Simulation summary

With optB88-vdW//rev-vdW-DF2, we obtain for Mo(CH3C(CH2)(CH3)N)((CH3)3CN) dissociation to Mo((CH3)3CN) + CH3C(CH2)(CH3)N (all species adsorbed on Mo(111)) (remark: the same calculation in rev-vdW-DF2 missed its lab check) an activation barrier from the adsorbed reactant of 1.26 eV. With rev-vdW-DF2, we obtain for B-B bond scission in adsorbed B2 to give 2 B* on Ru(0001) (remark: this method missed its lab check) an activation barrier from the adsorbed reactant of 0.66 eV.